Task: estimate the DFT-PBEsol result for MoNi3Cu2Pd2 [Pmm2] (1 + 1 superlattice).
Answer: average volume per atom 12 A^3/atom